Calculated properties

| formula | space group | system | functional | remark | result |
|---|---|---|---|---|---|
| hexagonal Mg₁₄YSn | P6̄m2 | neutral Mg-site vacancy (V_Mg) (next to 10 Mg and 2 Sn), vs. pure elements, 32 atoms/cell | HSE06 | doubtful: it includes the strain energy of another functional's geometry | E_form 0.8 eV |
| orthorhombic Co₈Fe₃Ru₃Ni₂ | Fmm2 | - | HSE12s | - | magnetic moment 2.0 μB per atom |